Tl2Ba2Mg11Sb2F34 (space group P-1) / DFT-r2SCAN / density 4.62 g/cm³ / energy above competing phases 38 meV/atom / cohesive energy 4.71 eV/atom
Al2HfTi2O9 (space group R-3c) / DFT-r2SCAN / net moment 0.00 μB per atom